Within DFT-PBEsol, GaAlB<sub>2</sub>N<sub>4</sub> (R3m) ((0001)-plane biaxial strain: -0.5%) is found to have an energy relative to the unstrained cell of 0.806 meV/atom and a mean in-plane stress, positive in tension of -2.844 GPa.

Mg<sub>3</sub>Hg<sub>3</sub>S<sub>4</sub>Se<sub>2</sub> (P3m1) was studied in DFT-r2SCAN (remark: without LO-TO splitting), where its highest zone-center phonon equals 378 cm-1.

Within r2SCAN+SOC, Sn<sub>3</sub>Si<sub>4</sub>C<sub>3</sub> (R3m) ((0001)-plane biaxial strain: +3%) is found to have a mean in-plane stress, positive in tension of 5.272 GPa.

Within PET-MAD-S 1.6 (machine-learned potential), Zn4SSe2Te (P-4m2) is found to have a volume of 23.3 Å³/atom.

GaAlSe3 (Cc) was studied in DFT-r2SCAN, where its static dielectric constant equals 9.4.

Hf3ZrB2S2 (P3m1) was studied in LAK, where its density of states within about 0.2 eV of the Fermi level equals 0.346 states/eV per atom.

Within MACE-MPA-0 (machine-learned potential), CdAl<sub>3</sub>N (Pm-3m) (remark: doubtful: the cell is unstable against strain in DFT) is found to have a bulk modulus of 173 GPa.

Within SevenNet-l3i5 (machine-learned potential), Y6Ge3Se2S (C2/m) is found to have a volume of 25.0 Å³/atom.

KNa<sub>3</sub>SiCN<sub>4</sub> (Cm) was studied in PET-OMat-S (machine-learned potential), where its volume equals 16.6 Å³/atom.

Within DFT-r2SCAN, KCdClBr<sub>2</sub> (P2<sub>1</sub>/m) is found to have a static dielectric constant of 8.4.

Zn5Cu3 (P4/mmm) was studied in DFT-r2SCAN, where its volume equals 12.8 Å³/atom.

chalcopyrite AgInSe<sub>2</sub> (I-42d) was studied in DFT-r2SCAN, where its lattice constant a equals 6.151 Å, its lattice constant c equals 11.87 Å, its density equals 5.627 g/cm³, its mean distance to the nearest neighbour equals 2.621 Å and its mean distance from Se to its 4 nearest neighbours equals 2.633 Å. In experiments on it, a = 6.095, c = 11.69 Å (chalcopyrite, 298 K) and the density is 5.81 g/cm³ (chalcopyrite, X-ray).

Within PET-OMAD-S+D3(BJ) (machine-learned potential), Cs2TiI2Br4 (I4/mmm) is found to have a shear modulus (Hill average) of 9.72 GPa, a Young's modulus (Hill average) of 24.51 GPa, an elastic constant C11 of 29.92 GPa, an elastic constant C12 of 7.55 GPa, an elastic constant C13 of 14.19 GPa and an elastic constant C33 of 22.15 GPa.

Within PET-MAD-S 1.6 (machine-learned potential), BaAgGaGe2 (I-4m2) is found to have a shear modulus (Hill average) of 25.35 GPa, a Young's modulus (Hill average) of 65.87 GPa, an elastic constant C11 of 81.69 GPa, an elastic constant C12 of 37.10 GPa, an elastic constant C13 of 44.88 GPa and an elastic constant C33 of 75.80 GPa.

AgMg3Zn2 (Amm2) was studied in MS2 (remark: doubtful: it includes the strain energy of another functional's geometry), where its energy of mixing from AgZn5 and AgMg5 in the P-62m structure equals -24.61 meV/atom.

Within DFT-r2SCAN, Ba3Ta2O8 (R-3m) is found to have a volume of 17.5 Å³/atom.

CsCl-type RuSi was studied in DFT-r2SCAN, where its volume equals 12.3 Å³/atom.

LaPdSb (F-43m) (lattice fixed to that of ErPdSb) was studied in PET-OMat-S (machine-learned potential), where its lowest optical phonon at the zone centre (negative if imaginary) equals 147.6 cm⁻¹.

LaCuAl<sub>3</sub> (I4mm) was studied in r2SCAN+rVV10, where its density of states within about 0.2 eV of the Fermi level equals 0.265 states/eV per atom.

Within DFT-PBEsol, RbGeP (R3m) is found to have an elastic constant C13 of 15.79 GPa, an elastic constant C33 of 75.42 GPa, an elastic constant C44 of 22.85 GPa, a Poisson's ratio (Hill average) of 0.223, a longitudinal speed of sound in a polycrystal of 4.268 km/s and a transverse speed of sound in a polycrystal of 2.548 km/s.

Nb<sub>2</sub>Ru<sub>3</sub> (I4/mmm) was studied in DFT-HSE06, where its density of states within about 0.4 eV of the Fermi level equals 0.419 states/eV per atom and its highest zone-centre vibration of the computed cell equals 296.1 cm⁻¹.

Within DFT-PBEsol, InAl4P5 (Imm2) is found to have a bulk modulus of 83 GPa.

Within DFT-r2SCAN, Lu<sub>2</sub>O<sub>2</sub>Te (P-3m1) is found to have a density of 9.488 g/cm³, a mean distance to the nearest neighbour of 2.388 Å, a lattice constant a of 3.818 Å, a lattice constant c of 7.063 Å and a mean distance from the Te site to its 6 nearest neighbours of 3.087 Å.

Within PET-MAD-S 1.6 (machine-learned potential), CdZn3S2Se2 (Pm) is found to have a volume of 22.5 Å³/atom.

Within DFT-PBEsol, half-Heusler LuNiSb (F-43m) (external pressure of 8 GPa) (remark: without LO-TO splitting) is found to have a highest zone-center phonon of 222 cm-1.

Within DFT-HSE06, BaWAs3 (C2/m) (at 1.5 GPa) is found to have a volume of 27.7 Å³/atom.

Pb<sub>2</sub>CdSSe<sub>2</sub> (Imm2) was studied in WC (remark: doubtful: the gap is so narrow that the bands may be inverted), where its hole mass (harmonic mean over directions) equals 0.257 m_e.

Within DFT-HSE06, HfNb<sub>3</sub>C<sub>2</sub>N<sub>2</sub> (P3m1) (remark: doubtful: it includes the strain energy of another functional's geometry) is found to have a formation energy of -0.71 eV/atom.

Within BEEF-vdW, LaGa6Al (P4/mmm) is found to have a formation energy of -0.30 eV/atom.

Within DFT-r2SCAN, Al<sub>5</sub>C<sub>3</sub>N (P6<sub>3</sub>mc) ((10-10)-plane biaxial strain: +3%) is found to have a static dielectric constant of 15.3.

Within DFT-r2SCAN, La<sub>2</sub>Pt<sub>4</sub>ZnAg<sub>3</sub> (C222) ((100)-plane biaxial strain: -2%) is found to have a longest distance from Zn to its first shell of neighbours of 2.898 Å and a strain normal to the (100) plane of 2.526 %.

ZnHgSeTe (P3m1) ((001)-plane biaxial strain: +3%) was studied in Stillinger-Weber (force field) (remark: without LO-TO splitting), where its highest zone-center phonon equals 293 cm-1.